Simulation summary

WMoSe2Te2 (P3m1) was studied in PBE+D3(BJ), where its calculated energy band gap equals 0.42 eV. Within DFT (LDA), Cd2ZnTe3 (Imm2) is found to have a Hill-averaged shear modulus GH of 18.19 GPa, an aggregate Young's modulus Y (VRH) of 48.47 GPa, a νH of 0.332, a longitudinal sound velocity vl (polycrystalline) of 3.491 km s⁻¹ and an isotropic aggregate VS of 1.749 km s⁻¹. ZrTiSe4 (P-4m2) was studied in DFT-PBE, where its mass density equals 5.488 g/cm^3, its mean distance to the closest neighbouring atom equals 2.640 Å, its lattice parameter along the a axis equals 4.560 Å, its lattice parameter c equals 6.620 Å and its Se-site bond length averaged over the 2 nearest neighbours equals 2.640 Å. hcp Cu (P63/mmc) was studied in DFT-PBEsol, where its density of states within about 0.2 eV of the Fermi energy equals 0.324 states/eV per atom and its mean Fermi speed equals 9.931 10⁵ m/s. Within optB86b-vdW, FePt2Ni (P4/mmm) (+1.5% shear strain between [100] and [001]) is found to have a magnetization M of 1.16 μ_B/atom. GaScO3 (Cm) (+5.4% shear strain between [001] and [010]) was studied in BLYP, where its calculated energy band gap equals 2.98 eV. cubic Cs2SnBr6 was studied in DFT (LDA), where its E_f equals -1.68 eV/atom. MoSiC2 (P3m1) was studied in MACE-MPA-0 (machine-learned potential), where its volume equals 11.5 Å³/atom.